Relaxed structures from a DFT study of the reaction C2H5* → C2H5(g) (desorption of a radical) at a surface Ga atom on otherwise clean GaAs(111)A-2×2

They can include metastable forms and reference structures, such as a clean host or a free molecule. Learned potentials proposed many of the starting structures, and made any amorphous part.

A slab (As48C2Ga45H14), relaxed in r2SCAN+rVV10 with the first 33 atoms held:
109
Lattice="13.834 0 0 6.917 11.9806 0 0 0 27.5" pbc="T T F"
H 6.917 0 6
H 3.458 1.997 6
H 10.375 1.997 6
H 13.834 3.994 6
H 3.459 5.99 6
H 10.376 5.99 6
H 6.917 7.987 6
H 10.376 9.984 6
H 17.293 9.984 6
As 0 0 7.53
As 6.917 0 7.53
As 3.458 1.997 7.53
As 10.375 1.997 7.53
As 6.917 3.994 7.53
As 13.834 3.994 7.53
As 3.459 5.99 7.53
As 10.376 5.99 7.53
As 6.917 7.987 7.53
As 13.834 7.987 7.53
As 10.376 9.984 7.53
As 17.293 9.984 7.53
Ga 2.306 0 8.345
Ga 9.223 0 8.345
Ga 5.764 1.997 8.345
Ga 12.681 1.997 8.345
Ga 2.306 3.994 8.345
Ga 9.223 3.994 8.345
Ga 5.764 5.99 8.345
Ga 12.681 5.99 8.345
Ga 9.223 7.987 8.345
Ga 16.14 7.987 8.345
Ga 5.764 9.984 8.345
Ga 12.681 9.984 8.345
As 2.36 -0.001 10.795
As 9.223 0.002 10.766
As 5.737 1.95 10.796
As 12.656 2.041 10.79
As 2.307 3.994 10.766
As 9.277 3.992 10.795
As 12.655 5.943 10.791
As 5.738 6.033 10.795
As 9.223 7.985 10.766
As 16.194 7.988 10.795
As 5.737 9.936 10.792
As 12.655 10.03 10.793
Ga 1.144 1.981 11.563
Ga 8.06 2.013 11.574
Ga 4.629 3.992 11.573
Ga 8.061 5.972 11.568
Ga 14.977 6.006 11.563
Ga 11.549 7.987 11.564
Ga 8.06 9.998 11.564
Ga 14.978 9.969 11.564
Ga 18.465 11.979 11.563
Ga 11.531 3.993 11.721
Ga 4.613 7.986 11.721
Ga 11.53 11.979 11.723
As 11.506 0.02 14.009
As 1.16 2.01 14.016
As 8.082 1.988 14.025
As 4.607 3.992 14.024
As 8.083 5.996 14.017
As 14.994 5.98 14.016
As 11.505 7.969 14.011
As 8.072 9.969 14.016
As 14.993 10.001 14.017
As 11.536 3.99 14.132
As 4.614 7.987 14.14
As 11.529 11.976 14.142
Ga 13.825 0.001 14.794
Ga 6.931 3.993 14.83
Ga 13.826 7.991 14.789
Ga 6.942 0.007 14.934
Ga 3.444 2.018 14.926
Ga 13.858 3.997 14.929
Ga 3.445 5.968 14.925
Ga 10.359 5.989 14.948
Ga 6.946 7.978 14.928
Ga 10.362 9.95 14.916
Ga 17.285 10.019 14.913
Ga 10.36 1.999 14.958
As 6.938 3.984 17.295
As 13.839 7.997 17.291
As 6.916 11.975 17.293
As 7.188 0.002 17.418
As 10.234 1.782 17.385
As 3.296 2.212 17.412
Ga 12.567 2.168 17.449
As 14.137 3.987 17.41
As 17.137 5.75 17.409
As 10.245 6.146 17.38
As 7.206 7.953 17.413
Ga 16.31 8.009 17.434
As 10.222 9.68 17.4
Ga 5.695 9.828 17.436
Ga 12.573 10.143 17.441
As 17.168 10.257 17.401
Ga 9.385 11.943 17.429
Ga 5.674 1.888 17.461
Ga 12.599 5.852 17.455
Ga 5.671 6.099 17.456
Ga 9.336 3.98 18.148
C 9.138 3.955 20.125
H 7.419 2.626 20.216
H 8.96 1.798 20.376
H 8.602 4.865 20.41
C 8.423 2.712 20.642
H 10.142 4.035 20.556
H 8.311 2.724 21.731
